1. BaSr<sub>2</sub>Sc<sub>2</sub>O<sub>6</sub> in I4/mmm, calcium at the strontium position (CaSr), site fraction 1/6: r2SCAN+D3(BJ) (remark: doubtful: it includes the strain energy of another functional's geometry) energy of substitution 0.28 eV
2. PtSeTe in P-3m1, neutral Se-on-Pt antisite (next to 3 Se and 3 Te), 36-atom cell, from the pure elements: TM (remark: doubtful: it includes the strain energy of another functional's geometry) E<sub>f</sub> 1.51 eV
3. Pt<sub>6</sub>Ni<sub>5</sub>P in Immm, palladium at the nickel position (PdNi) (site 3 of 3), 20% Pd doping: r2SCAN cell parameter a 3.986 Å, lattice constant b 7.104 Å, lattice constant c 11.49 Å, ⟨d<sub>NN</sub>⟩ (dopant site, 12-fold coordination) 2.740 Å, ΔV<sub>atom</sub>/V<sub>atom</sub> 2.762 %
4. RuPd<sub>3</sub>Ni<sub>2</sub> in P2/m: r2SCAN B<sub>0</sub> 215 GPa